Simulation summary

formula & space group & system & functional & remark & result \\
\hline
Ti$_{5}$Te$_{8}$ & C2/m, #12 & V$_\text{Ti}$[0] defect (7-fold site), 26-atom cell & hybrid DFT (HSE06) & - & density of states N(E) averaged over approximately E$_{F}$ ± 0.4 eV 0.379 states/eV per atom \\
VPd$_{3}$ & Pm$\bar{3}$m, #221 & Y$_\text{Pd}$ defect, 1 in 24 & hybrid DFT (HSE06) & - & maximum atom-resolved spin moment 2.035 μB \\
(010) CaLa$_{2}$Zn surface & Immm, #71 & 10.8 Å film & DFT (PBEsol) & - & work function Φ 2.95 eV \\
(10$\bar{1}$0) VGaO$_{3}$ surface & P6$_{3}$/mmc, #194 & 10.9 Å film & DFT (PBEsol) & doubtful: this method may have relaxed the cell to another structure than the given one & net magnetic moment μ 0.33 μB per atom \\
(010) MgCd$_{3}$S$_{2}$Te$_{2}$ surface & Cm, #8 & 10.9 Å film & DFT (r2SCAN) & - & electron affinity (EA) 3.75 eV \\
(10$\bar{1}$0) In$_{2}$AlAs$_{3}$ surface & P$\bar{3}$m1, #164 & 13.6 Å film & DFT (LDA) & - & density of states N(E) averaged over approximately E$_{F}$ ± 0.2 eV 0.319 states/eV per atom \\
magnesium orthogermanate & Fd$\bar{3}$m, #227 & Cu$_\text{Ge}$ defect, 12.5% Cu & PBEsol+U & - & net μ$_{spin}$ per cell 2.998 μB; maximum atom-resolved spin moment 0.980 μB \\
Y2Ag2Te3S & Cm & - & DFT (PBEsol) & - & theoretical energy band gap 0.58 eV \\
Pd$_{6}$AlSn$_{2}$ & P$\bar{6}$2m, #189 & Zn$_\text{Sn}$ defect, 8.33% Zn & DFT (r2SCAN) & - & density of states N(E) averaged over approximately E$_{F}$ ± 0.4 eV 0.333 states/eV per atom \\
Ti2Co3Ni & R-3m & - & HSEsol & doubtful: the cells may be in different spin or electronic states, so their differences needn't come from the stated change & density of states N(E) averaged over approximately E$_{F}$ ± 0.4 eV 0.882 states/eV per atom \\
Ca$_{5}$Zn$_{2}$Al & Fmmm, #69 & Al$_\text{Zn}$[0] defect, 32-atom cell & hybrid DFT (HSE06) & - & density of states N(E) averaged over approximately E$_{F}$ ± 0.4 eV 0.617 states/eV per atom \\
(10$\bar{1}$0) Mo$_{2}$CoNi$_{2}$Si$_{4}$ surface & P$\bar{3}$m1, #164 & 6.5 Å film & PET-OMat-S (machine-learned potential) & - & surface energy per unit area 1.77 J/m² \\